Computed values

At the DFT-r2SCAN level, NaLi2USe4 [I4/mmm] shows an in-plane (ab) hole effective mass of 0.81 m_0 and a hole effective mass along c of 0.61 m_0.